{"compound": "ZrGeO4", "space_group": "No. 109", "method": "DFT-LDA", "orientationally averaged effective hole mass (harmonic average) [mₑ]": 1.703}